First-principles data

Th3WN6 (Cmc21, #36) was studied in r2SCAN, where its formation energy equals -1.67 eV per atom.